ZrO2 in the polar orthorhombic Pca2_1 structure with Gd replacing 3.12% and Sc replacing 3.12% of the cations, charge-balanced by vacancies on 1.56% of the O sites, zero stress, one Zr30GdScO63 special quasirandom structure (SQS) | LDA (remark: not checked against measurements) | K_VRH 221 GPa | Hill-averaged shear modulus 102 GPa
amorphous InGaZnO4 of low density (5.24 g/cm³), O atom (bonded to 1 In, 1 Ga and 2 Zn; 2.66 Å from the defect) at an O vacancy holding one H (charge +1; as H on metal; the missing O was bonded to 2 Ga and 1 Zn; nearest metals Ga at 1.7 Å, Zn at 1.8 Å, Ga at 2.8 Å, Zn at 3.4 Å and Ga at 3.7 Å) | LAK on r2SCAN geometries (remark: such values missed their lab check; a learned potential made the glass; the structure isn't a minimum in HSE06; includes a lasting rearrangement of the glass) | C_Q (e²qQ/h) of ¹⁷O 2.67 MHz
Al-doped, O-deficient Pca2_1 HfO2 with Al on 6.25% of cation sites and O vacancies on 1.56% (charge-compensating) plus 1.56% (uncompensated) of the O sites, zero stress, one Hf30Al2O62 special quasirandom structure (SQS) | r2SCAN+rVV10 | effective coordination number (ECN) of Al 5.1 | average first-shell bond length of Al 1.906 Å | effective coordination number (ECN) of Hf 6.5 | average first-shell bond length of Hf 2.124 Å | effective coordination number (ECN) of O 3.3 | average first-shell bond length of O 2.107 Å
aqueous conversion of [Cu(C3H10N2)(H2O)]⁺ (distorted trigonal planar, singlet, ligand bound by 2 amine N) to [Cu(C3H10N2)(H2O)2]⁺ (tetrahedral, singlet, ligand bound by 2 amine N), balanced by liquid water; ligand, in any protonation state: 1,3-diaminopropane | ωB97M-V/SMD//B3LYP-D4 with no outer waters (remark: not checked against measurements) | ΔG°(25 °C) 8.0 kJ mol⁻¹